DFT results

CsK5Mg6F18 in C2/m by r²SCAN+rVV10 -> elongation ratio of the Wulff shape 1, flatness of the Wulff construction 1, fractional area of the dominant set of symmetry-equivalent faces on the Wulff polyhedron 32 %, mean surface energy of the equilibrium morphology 0.68 J/m², energy of formation for a particle 5 nanometres in size -3.524 eV atom⁻¹, sphericity of the equilibrium crystal shape 0.84
CsSr5N10 in Cmmm by r²SCAN+rVV10 -> elongation ratio of the Wulff shape 1.37, flatness of the Wulff construction 2.09, fractional area of the dominant set of symmetry-equivalent faces on the Wulff polyhedron 55 %, mean surface energy of the equilibrium morphology 0.35 J/m², energy of formation for a particle 5 nanometres in size -0.581 eV atom⁻¹
Sr2Ti6O13 in C2/m by r²SCAN+U -> elongation ratio of the Wulff shape 1, flatness of the Wulff construction 1.33, fractional area of the dominant set of symmetry-equivalent faces on the Wulff polyhedron 19 %, mean surface energy of the equilibrium morphology 0.97 J/m², energy of formation for a particle 5 nanometres in size -3.230 eV atom⁻¹, sphericity of the equilibrium crystal shape 0.91
α-Fe2O3 in R-3c by r²SCAN+U -> elongation ratio of the Wulff shape 1, flatness of the Wulff construction 1.01, fractional area of the dominant set of symmetry-equivalent faces on the Wulff polyhedron 37 %, mean surface energy of the equilibrium morphology 1.40 J/m², energy of formation for a particle 5 nanometres in size -1.592 eV atom⁻¹, sphericity of the equilibrium crystal shape 0.96 [experimental value: mean surface energy = 1.357 J/m² (haematite, surface free energy in vacuo)]
Sc3Ni8Pt in R3m by r²SCAN -> elongation ratio of the Wulff shape 1, flatness of the Wulff construction 1.09, fractional area of the dominant set of symmetry-equivalent faces on the Wulff polyhedron 22 %, mean surface energy of the equilibrium morphology 2.02 J/m², energy of formation for a particle 5 nanometres in size -0.287 eV atom⁻¹, sphericity of the equilibrium crystal shape 0.96
WSiO5 in C2/c by r²SCAN+rVV10 -> elongation ratio of the Wulff shape 1.97, flatness of the Wulff construction 1.05, fractional area of the dominant set of symmetry-equivalent faces on the Wulff polyhedron 38 %, mean surface energy of the equilibrium morphology 0.88 J/m², energy of formation for a particle 5 nanometres in size -2.489 eV atom⁻¹, sphericity of the equilibrium crystal shape 0.86
Pt4Si7 in Pnma by r²SCAN -> elongation ratio of the Wulff shape 1.11, flatness of the Wulff construction 1.16, fractional area of the dominant set of symmetry-equivalent faces on the Wulff polyhedron 25 %, mean surface energy of the equilibrium morphology 1.16 J/m², energy of formation for a particle 5 nanometres in size -0.286 eV atom⁻¹, sphericity of the equilibrium crystal shape 0.91
Zr2GaC MAX phase by r²SCAN -> elongation ratio of the Wulff shape 1.19, flatness of the Wulff construction 1, fractional area of the dominant set of symmetry-equivalent faces on the Wulff polyhedron 41 %, mean surface energy of the equilibrium morphology 1.89 J/m², energy of formation for a particle 5 nanometres in size -0.576 eV atom⁻¹, sphericity of the equilibrium crystal shape 0.94